Task: estimate the r2SCAN meta-GGA result for HgZn4S2Se3 [R3m].
Answer: E_form -0.7 eV/atom

Task: estimate the r2SCAN meta-GGA result for RbRaF6 [Pm-3] (+2% uniaxial strain along [001]).
Answer: volume per atom 18 Å³/atom

Task: estimate the DFT (PBEsol) result for CaSn3Te4 [Pm-3m].
Answer: modulus of rigidity (Hill average) 25.94 GPa, VRH-averaged elastic modulus E 65.81 GPa, frequency of the highest optical mode at Γ in the computed cell 171.7 cm^-1, VRH Poisson's ratio 0.269, polycrystalline longitudinal sound velocity 3.680 km s⁻¹ and isotropic aggregate VS 2.070 km s⁻¹

Task: estimate the OFR2 result for NbV2C2 [R-3m].
Answer: near-Fermi-level density of states (DOS, window half-width ≈ 0.2 eV) 0.511 states/eV per atom

Q: What does DFT (PBEsol) give for MgCd2HgTe4 [P-42m] (at 2 GPa) (remark: without LO-TO splitting)?
A: The highest optical phonon frequency at Γ is 266 cm^-1.

Task: estimate the DD-PBE0 result for pyrophyllite dehydroxylate (Al2Si4O11).
Answer: calculated direct gap Eg,dir 8.673 eV

Task: estimate the DFT (PBEsol) result for Cd4Hg2S3Te3 [Cm].
Answer: modulus of rigidity (Hill average) 14.41 GPa, VRH-averaged elastic modulus E 39.31 GPa, VRH Poisson's ratio 0.364, polycrystalline longitudinal sound velocity 3.274 km s⁻¹, isotropic aggregate VS 1.515 km s⁻¹ and Debye temperature from elastic constants 164.8 K

Task: estimate the HSE06 hybrid DFT result for alpha-BeO.
Answer: calculated bandgap 9.5 eV
Experiment gives BeO (P63mc) a band gap of 10.6 eV.

Task: estimate the M05-2X result for RaSr2Se3 [P-3m1] (-1% biaxial strain in the (11-20) plane).
Answer: calculated bandgap 5.1 eV

Task: estimate the HSE06 hybrid DFT result for Pb2TiSiO6 [P4/mmm].
Answer: calculated bandgap 2.0 eV

Q: What does HSE06 hybrid DFT give for LiAgS [Cmme]?
A: The calculated direct gap Eg,dir is 3.378 eV.

Task: estimate the DFT (PBEsol) result for ZrGeO4 [I-4m2].
Answer: bulk elastic modulus 180 GPa
Measurements on ZrGeO4 (I41/a) find a bulk modulus of 238 GPa.